{"compound": "RbSiF5", "space_group": "P212121", "method": "r2SCAN+rVV10", "total magnetic moment per atom [Bohr magnetons per atom]": 0.00}
{"compound": "Mg₂V₄O₉", "space_group": "C2/c", "method": "r2SCAN", "total magnetic moment per atom [Bohr magnetons per atom]": 0.40}
{"compound": "NiTc₂O₈", "space_group": "P-3c1", "method": "r2SCAN+U", "remark": "the magnetic order is undecided", "total magnetic moment per atom [Bohr magnetons per atom]": 0.18}
{"compound": "yuanjiangite (AuSn)", "method": "r2SCAN", "total magnetic moment per atom [Bohr magnetons per atom]": 0.00}
{"compound": "AlPoI", "space_group": "Pmn21", "method": "r2SCAN+rVV10", "total magnetic moment per atom [Bohr magnetons per atom]": 0.00}
{"compound": "MgZr₃N₄", "space_group": "P6₃/mmc", "method": "r2SCAN", "total magnetic moment per atom [Bohr magnetons per atom]": 0.00}
{"compound": "Ni4IrCu9Ga2", "space_group": "Cmmm", "method": "r2SCAN+rVV10", "total magnetic moment per atom [Bohr magnetons per atom]": 0.00}
{"compound": "TlCuZn12S14", "space_group": "R3", "method": "r2SCANh", "total magnetic moment per atom [Bohr magnetons per atom]": 0.00}
{"compound": "Ni₉Co₂O₁₂", "space_group": "C2/m", "method": "r2SCAN+U", "total magnetic moment per atom [Bohr magnetons per atom]": 0.00}
{"compound": "NaMg2Ta3Re2", "space_group": "P4/mmm", "method": "r2SCAN", "total magnetic moment per atom [Bohr magnetons per atom]": 0.00}
{"compound": "TlO(OH)", "space_group": "Pnma", "method": "r2SCAN+rVV10", "total magnetic moment per atom [Bohr magnetons per atom]": 0.00}
{"compound": "Lu₃Mg₂GaGe₂O₁₂", "space_group": "P1", "method": "r2SCAN", "total magnetic moment per atom [Bohr magnetons per atom]": 0.00}
{"compound": "KBa₂Si", "space_group": "Cmcm", "method": "r2SCAN+rVV10", "remark": "the magnetic order is undecided", "total magnetic moment per atom [Bohr magnetons per atom]": 0.17}
{"compound": "Rh₂PtIn₃", "space_group": "Immm", "method": "r2SCAN", "total magnetic moment per atom [Bohr magnetons per atom]": 0.00}
{"compound": "In₂SiO₅", "space_group": "Pnnm", "method": "r2SCANh", "total magnetic moment per atom [Bohr magnetons per atom]": 0.00}
{"compound": "LiAgZnSiO4", "space_group": "Pc", "method": "HSE06", "total magnetic moment per atom [Bohr magnetons per atom]": 0.00}
{"compound": "ReIr", "space_group": "P-6m2", "method": "r2SCAN", "total magnetic moment per atom [Bohr magnetons per atom]": 0.00}
{"compound": "Sc4RuBr6", "space_group": "Pbam", "method": "r2SCAN+rVV10", "total magnetic moment per atom [Bohr magnetons per atom]": 0.00}
{"compound": "Y₇SbI₂₄", "space_group": "R3", "method": "r2SCAN+rVV10", "total magnetic moment per atom [Bohr magnetons per atom]": 0.00}
{"compound": "BiGe24Si11O71F", "space_group": "P1", "method": "r2SCAN", "total magnetic moment per atom [Bohr magnetons per atom]": 0.00}
{"compound": "Li₂AgMn₂SiTe₆", "space_group": "C2", "method": "r2SCAN", "total magnetic moment per atom [Bohr magnetons per atom]": 0.75}
{"compound": "CoIr₂Pt₂Al₄", "space_group": "I4/mmm", "method": "r2SCAN", "remark": "the magnetic order is undecided", "total magnetic moment per atom [Bohr magnetons per atom]": 0.07}
{"compound": "V₃₂N₃", "space_group": "P2/m", "method": "r2SCAN", "total magnetic moment per atom [Bohr magnetons per atom]": 0.00}
{"compound": "K₃BiSe₃", "space_group": "P2₁3", "method": "r2SCAN+rVV10", "total magnetic moment per atom [Bohr magnetons per atom]": 0.00}